DFT results

| Formula | Space group | Method | Atomic volume [Å3/atom] |
|---|---|---|---|
| RePC | Pmm2 | MACE-MPA-0 (machine-learned potential) | 11.8 |